ordered PtI1.5BrCl0.5 (P1, no. 1) | PET-OMat-S+D3(BJ) (machine-learned potential) | formation energy from the elements -0.48 eV/atom
ordered Al0.5In0.5GaO3 (P31, no. 144) | MACE-MPA-0 (machine-learned potential) | formation energy from the elements -2.13 eV/atom
Sr4PbSe5 (I4/m, no. 87) | PBEsol+D3 (remark: doubtful: it includes the strain energy of another functional's geometry) | formation energy from the elements -1.91 eV/atom
Ba3Ag8 (Immm, no. 71) | PBEsol | formation energy from the elements -0.18 eV/atom
Hf2ZrNi4As4 (I-42m, no. 121) | optB88-vdW (remark: doubtful: it includes the strain energy of another functional's geometry) | formation energy from the elements -0.65 eV/atom
SrCa2Zn2 (P4/mbm) | PBEsol | formation energy from the elements -0.14 eV/atom
Mg5Zn (P4/mmm, no. 123) | rev-vdW-DF2 (remark: doubtful: it includes the strain energy of another functional's geometry) | formation energy from the elements 0.00 eV/atom
Ni2CuTeS5 (Cm, no. 8) | r²SCAN+D3(BJ) | formation energy from the elements -0.25 eV/atom